First-principles data

Calculations on the (110) surface of BN (F-43m) (6.4 Å film) with LDA yield an E_vac − E_VBM of 6.9 eV. With LDA, we obtain for In₂Ga₂P₃Bi (010) (Cm, monoclinic) (4.1 Å film) an E_vac − E_VBM of 5.3 eV. Calculations on Pt₃Cs₂S₂Se₂ (110) (Fmm2, orthorhombic) (5.6 Å film) with GGA-PBE yield an E_vac − E_VBM of 3.3 eV. Calculations on Zn₂SeTe (112̄0) (R3m, rhombohedral) (8.4 Å film) with GGA-PBE yield an E_vac − E_VBM of 5.4 eV.